Simulation summary

According to OFR2, MnCo2Al [Fm-3m] has a calculated electronic band gap of 0.0 eV.

According to PBEsol, BaCaRu$_{2}$O$_{6}$ [Pmn2$_{1}$, #31] (at a pressure of 7.5 GPa) has a V/N of 11 Å³ per atom.

At the PET-OMAD-S (machine-learned potential) level, Hg$_{4}$Zn$_{3}$Te$_{7}$ [R3m, #160] (R3m ordering, 43% unlike pairs) shows a ΔH$_{f}$ of -0.2 eV per atom.

At the PET-OMat-S (machine-learned potential) level, RuCuAl [Imma, #74] shows a G$_{Hill}$ of 80.71 GPa, an E$_{VRH}$ of 208.7 GPa, a ν$_{H}$ of 0.293, a v$_{L}$ (polycrystal) of 5.848 km/s, a transverse sound velocity v$_{t}$ of the polycrystalline aggregate of 3.164 km/s and a Debye temperature from elastic constants of 445.4 K.

According to PBEsol, CaRh$_{3}$Ge$_{2}$ [P6/mmm, #191] (-3% [0001] uniaxial strain) has a σ (uniaxial, tension positive) of -7.315 GPa.

At the PBEsol level, FeNi4Cu2 [C2/m] shows a bulk modulus B of 206 GPa.

At the GW (G0W0 from HSE06) level, Cd2Zn2SeTe3 [Pmm2] shows a calculated electronic band gap of 1.7 eV.

At the HSE06 level, LaY$_{4}$ [I4/m, #87] shows an electronic DOS in a window of about ±0.2 eV centered on the Fermi energy of 1.409 states/eV per atom, a G$_{Hill}$ of 17.37 GPa, an E$_{VRH}$ of 44.74 GPa, a relative total energy (R$\bar{3}$m phase taken as zero) of 7.91 meV/atom, a ν$_{H}$ of 0.288 and a v$_{L}$ (polycrystal) of 3.502 km/s.

According to SevenNet-0 (machine-learned potential), Ag$_{9}$Pd [P4/m, #83] has an elastic stiffness coefficient c$_{44}$ of 24.37 GPa, a ν$_{H}$ of 0.413, a v$_{L}$ (polycrystal) of 3.425 km/s, a transverse sound velocity v$_{t}$ of the polycrystalline aggregate of 1.319 km/s and a Debye temperature from elastic constants of 170.6 K.

At the HSEsol level, Os2Sb2TeS [P-1] (-1.2% uniaxial strain along [010]) shows a calculated direct band gap of 1.444 eV.

At the PET-OMat-S (machine-learned potential) level, MnCo$_{2}$Al$_{2}$Ga$_{2}$ [F222, #22] shows a ΔH$_{f}$ of -0.3 eV per atom.

At the PBEsol level, W$_{6}$Cu$_{7}$ [R$\bar{3}$m, #166] shows a softest optical mode frequency at q = 0 (negative if unstable) of 86.89 cm^-1.

According to MACE-MPA-0 (machine-learned potential), HfNb$_{2}$Mo [Immm, #71] has a G$_{Hill}$ of 51.73 GPa, an E$_{VRH}$ of 141.4 GPa, a ν$_{H}$ of 0.366, a v$_{L}$ (polycrystal) of 4.852 km/s, a transverse sound velocity v$_{t}$ of the polycrystalline aggregate of 2.229 km/s and a Debye temperature from elastic constants of 283.5 K.

According to PBEsol, AgPtAu$_{6}$ [I4/mmm, #139] (ε$_{biax}$ = +0.75% in the (110) plane) (remark: doubtful) has an electronic DOS in a window of about ±0.2 eV centered on the Fermi energy of 0.311 states/eV per atom and a strain energy per atom of 0.792 meV/atom.

According to r2SCAN, CaZnAs [C2/m, #12] has a transverse sound velocity v$_{t}$ of the polycrystalline aggregate of 2.560 km/s and a Debye temperature from elastic constants of 300.2 K.

At the r2SCAN level, Rb$_{2}$MnFeC$_{6}$N$_{6}$ [Fm$\bar{3}$m, #225] shows an electronic DOS in a window of about ±0.4 eV centered on the Fermi energy of 0.258 states/eV per atom, a spin polarisation in the vicinity of the Fermi level of -99.98 % and a maximum site-projected spin moment of 1.006 Bohr magnetons.

At the PBEsol+D3(BJ) level, GaBiSe2Te [P3m1] (+1.6% biaxial strain in the (0001) plane, other dimensions held) shows an electronic DOS in a window of about ±0.2 eV centered on the Fermi energy of 0.072 states/eV per atom.

At the optB88-vdW level, Ti3Ag3Au [Amm2] shows a total magnetic moment per atom of 0.1 Bohr magnetons per atom.

According to rMS-RPBEl, NpB$_{2}$ [P6/mmm, #191] has a total magnetic moment per atom of 0.0 Bohr magnetons per atom. When it is measured, the saturation moment per atom is 0.1 μB (AlB2 type, approximate, magnetization).

At the r2SCAN level, Cu$_{2}$Ag$_{7}$ [P$\bar{3}$1m, #162] shows a V/N of 16 Å³ per atom.

At the PET-OMat-S (machine-learned potential) level, NpGa$_{6}$ [P4/mmm, #123] shows a V/N of 30 Å³ per atom.

According to AM05, Sr$_{2}$RhAl [R3m, #160] (remark: doubtful: it includes the strain energy of another functional's geometry) has a ΔH$_{f}$ of -0.4 eV per atom.

At the PBEsol level, Co2AlInO8 [P-1] (no spin) shows an electronic DOS in a window of about ±0.4 eV centered on the Fermi energy of 0.830 states/eV per atom and an energy relative to the ferromagnetically initialized state of 135.1 meV per Co atom.

At the vdW-DF-C09 level, Ti2PtAl3 [Cmmm] (remark: doubtful: it includes the strain energy of another functional's geometry) shows a ΔH$_{f}$ of -0.7 eV per atom.